With r2SCAN molecular dynamics, we obtain for a primary knock-on aluminum atom in Al2O3 (corundum structure, PKA coordinated by 6 O, 190-atom supercell, T = 0 K, recoil direction about 3° from [000-1] and 61° from the direction to a bonded neighbor, impact parameter 0.2 Å with the Al atom 3.8 Å ahead) a peak displacement of the struck atom (14.3 eV recoil) of 2.29 Å, a peak displacement of the struck atom (15.7 eV recoil) of 2.34 Å, a peak displacement of the struck atom (17.2 eV recoil) of 2.38 Å, a peak displacement of the struck atom (20.6 eV recoil) of 2.47 Å, a peak displacement of the struck atom (24.8 eV recoil) of 2.57 Å and a peak displacement of the struck atom (29.7 eV recoil) of 2.67 Å.

Calculations on a recoiling Se atom in WSe2 (2H polytype, bonded to 3 W, 150-atom cell at 0 K, at r2SCAN+rVV10's lattice, kicked along [-1 0.24 0.76 0.03], 38° from pointing at a bonded neighbour, on a line that passes 1.0 Å from the Se atom 3.1 Å ahead) with r2SCAN molecular dynamics yield a peak displacement of the struck atom (27.1 eV recoil) of 7.15 Å and a peak displacement of the struck atom (29.7 eV recoil) of 5.68 Å.

Calculations on a primary knock-on hafnium atom in HfO2 (monoclinic baddeleyite, a < b < c, β = 99°, 7-fold coordinated by O, 192-atom cell at 0 K, recoil about 3° off one bond axis, directed away from that neighbour, 16° from the nearest bond direction, 68° from c, path passing 0.6 Å from the O atom 2.1 Å ahead) with r2SCAN molecular dynamics yield a peak displacement of the struck atom (42.8 eV recoil) of 2.64 Å, a peak displacement of the struck atom (51.4 eV recoil) of 3.34 Å, a peak displacement of the struck atom (56.3 eV recoil) of 3.78 Å and a peak displacement of the struck atom (61.6 eV recoil) of 4.73 Å.

With r2SCAN molecular dynamics, we obtain for a recoiling S atom in MoS2 (2H polytype, bonded to 3 Mo, 150-atom cell at 0 K, at r2SCAN+rVV10's lattice, kicked along [-1 0.24 0.76 0.03], 38° from pointing at a bonded neighbour, on a line that passes 0.9 Å from the S atom 3.0 Å ahead) a peak displacement of the struck atom (20.6 eV recoil) of 4.73 Å.

With r2SCAN molecular dynamics, we obtain for a recoiling Al atom in AlAs (F-43m) (bonded to 4 As, 144-atom cell at 0 K, kicked about 3° off [111], 3° from pointing at a bonded neighbour, on a line that passes 0.1 Å from the As atom 2.5 Å ahead) a peak displacement of the struck atom (6.91 eV recoil) of 1.51 Å, a peak displacement of the struck atom (8.29 eV recoil) of 1.76 Å, a peak displacement of the struck atom (9.95 eV recoil) of 2.03 Å, a peak displacement of the struck atom (11.9 eV recoil) of 2.29 Å, a peak displacement of the struck atom (14.3 eV recoil) of 2.59 Å and a peak displacement of the struck atom (17.2 eV recoil) of 2.91 Å.

Calculations on a primary knock-on tellurium atom in Sb2Te3 (tetradymite-type (R-3m), 6-fold Sb coordination of the PKA, 140 atoms, 0 K, r2SCAN+rVV10 lattice constants, PKA launched ~3° from the bond vector to one neighbour, 3° from the nearest PKA→neighbour bond vector, polar angle 132° from c, passing 0.2 Å from the Sb atom 3.2 Å along its path) with r2SCAN molecular dynamics yield a peak displacement of the struck atom (6.91 eV recoil) of 1.18 Å, a peak displacement of the struck atom (8.29 eV recoil) of 1.23 Å, a peak displacement of the struck atom (9.09 eV recoil) of 1.27 Å and a peak displacement of the struck atom (9.95 eV recoil) of 1.30 Å.

Calculations on a recoiling O atom in InGaZnO4 (layered, Ga/Zn-ordered structure, axes b < a < c, bonded to 1 Ga and 3 In, 182-atom cell at 0 K, kicked along [-0.05 1 0.05], 39° from pointing at a bonded neighbour, on a line that passes 0.5 Å from the O atom 3.3 Å ahead) with r2SCAN molecular dynamics yield a peak displacement of the struck atom (11.9 eV recoil) of 2.36 Å, a peak displacement of the struck atom (14.3 eV recoil) of 2.87 Å and a peak displacement of the struck atom (17.2 eV recoil) of 4.53 Å.